Calculated properties

With evGW0 from r2SCAN, we obtain for Li3Mg2SbTe2 (I-4m2) a minimum vertical QP gap in eigenvalue-only self-consistent GW with fixed W (evGW0) of 3.51 eV.